Calculations on SiF₂I₂* → SiFI₂* + F* on the Si-terminated (10-11) surface of hexagonal MoSi₂ with rev-vdW-DF2 (remark: this method missed its lab check) yield a forward barrier E_a,fwd, referenced to the adsorbed reactant of 0.82 eV and a saddle-point energy with respect to the gaseous reactant of 0.27 eV.
With RPBE//rev-vdW-DF2, we obtain for the loss of one H atom from adsorbed CH₄ to the Ir(111) surface, leaving CH₃* and H*, at a CH precoverage of 7.8 per nm² (A = 1.03 nm²) a forward barrier E_a,fwd, referenced to the adsorbed reactant of 1.62 eV, a reverse reaction barrier with respect to separately adsorbed products of 0.73 eV, a saddle-point energy with respect to the gaseous reactant of 1.68 eV and a transition-state energy relative to that on the clean surface, both referenced to the gas phase of 0.68 eV.
With optB88-vdW//rev-vdW-DF2, we obtain for *CH₂CH → *C₂H₂ + *H on Mo₃Si(110) (Si-terminated) (remark: the same calculation in rev-vdW-DF2 missed its lab check) a forward barrier E_a,fwd, referenced to the adsorbed reactant of 0.80 eV.
Calculations on the surface reaction CHCHC(CHC)CHC_ads → CCHC(CHC)CHC_ads + H_ads on single-crystal Co(0001) with RPBE//rev-vdW-DF2 yield a forward barrier E_a,fwd, referenced to the adsorbed reactant of 0.62 eV.
Calculations on the dissociation of adsorbed SiH₃Cl into adsorbed SiH₃ and adsorbed Cl on the Si-terminated (021) surface of C49-TiSi₂ (indexed with a < c < b) with r2SCAN+rVV10//rev-vdW-DF2 (remark: the same calculation in rev-vdW-DF2 missed its lab check; further bonds break past the saddle) yield a forward barrier E_a,fwd, referenced to the adsorbed reactant of 0.10 eV and a saddle-point energy with respect to the gaseous reactant of -0.30 eV.
With rev-vdW-DF2, we obtain for the reaction Hf(NH2)Cl* → Hf(NH)Cl* + H* on Hf/N-terminated HfN(100) (remark: this method missed its lab check; the program warned about an electronic state; the barrier may be too low, as DFT didn't follow the whole path) a forward barrier E_a,fwd, referenced to the adsorbed reactant of 0.81 eV.
Calculations on the reaction Ru(cod)(CO)2* → Ru(cod)(CO)* + CO* on Ru(0001) (cod: 1,5-cyclooctadiene) with r2SCAN+rVV10//rev-vdW-DF2 (remark: the same calculation in rev-vdW-DF2 missed its lab check) yield a forward barrier E_a,fwd, referenced to the adsorbed reactant of 0.54 eV.
Calculations on Ru(cyclo[CCHCHCHCH])* → Ru* + cyclo[CCHCHCHCH]* on Al-terminated RuAl(100) with rev-vdW-DF2 (remark: this method missed its lab check; DFT didn't follow the whole path) yield a forward barrier E_a,fwd, referenced to the adsorbed reactant of 1.33 eV.
With r2SCAN+rVV10//rev-vdW-DF2, we obtain for the reaction MoH2(Cp)* → MoH2* + (Cp)* on Mo(110) (remark: the same calculation in rev-vdW-DF2 missed its lab check) a forward barrier E_a,fwd, referenced to the adsorbed reactant of 0.43 eV.
With optB88-vdW//rev-vdW-DF2, we obtain for the loss of one H atom from adsorbed AlHI₂ to the Al/Sc-terminated Al₃Sc(111) surface, leaving AlI₂* and H* (remark: the same calculation in rev-vdW-DF2 missed its lab check) a forward barrier E_a,fwd, referenced to the adsorbed reactant of 0.32 eV and a saddle-point energy with respect to the gaseous reactant of -1.91 eV.
With RPBE//rev-vdW-DF2, we obtain for the dissociation of adsorbed SiCl₂SiCl₃ to adsorbed SiCl₃ and SiCl₂ on Si-terminated TiSi(210) (lattice constants b < c < a) (remark: an earlier saddle may be higher) a forward barrier E_a,fwd, referenced to the adsorbed reactant of 0.91 eV.
With r2SCAN+rVV10//rev-vdW-DF2, we obtain for the reaction CHOH* → CH* + OH* on Si-terminated ZrSi2(021) (axes c < a < b) (remark: the same calculation in rev-vdW-DF2 missed its lab check) a forward barrier E_a,fwd, referenced to the adsorbed reactant of 1.00 eV.
With rev-vdW-DF2, we obtain for the reaction SiCl3N(CH3)2* → N(CH3)2* + SiCl3* on Si-terminated CoSi2(111) (remark: this method missed its lab check; only an estimate, as no saddle converged) a forward barrier E_a,fwd, referenced to the adsorbed reactant of 1.15 eV and a saddle-point energy with respect to the gaseous reactant of 0.51 eV.
Calculations on the loss of one H atom from adsorbed CH₃CH(CH₃)NCCH₂ to the Ni/Si-terminated NiSi(111) surface, leaving CH₃C(CH₃)NCCH₂* and H* with r2SCAN+rVV10//rev-vdW-DF2 (remark: the same calculation in rev-vdW-DF2 missed its lab check) yield a forward barrier E_a,fwd, referenced to the adsorbed reactant of 1.10 eV and a saddle-point energy with respect to the gaseous reactant of -1.90 eV.
With rev-vdW-DF2, we obtain for the reaction cyclo[CH2CH2CHCHCH]* → CpH* + H* on Sc/Si-terminated ScSi(010) (axes c < a < b) (remark: this method missed its lab check; the barrier may be too low, as DFT didn't follow the whole path) a forward barrier E_a,fwd, referenced to the adsorbed reactant of 0.77 eV.
With RPBE//rev-vdW-DF2, we obtain for the reaction AlClI3* → AlClI2* + I* on Al-terminated γ-TiAl(110) (remark: a bond is so stretched that an adsorbate may be little more than its pieces; only an estimate, as no saddle converged) a forward barrier E_a,fwd, referenced to the adsorbed reactant of 0.02 eV.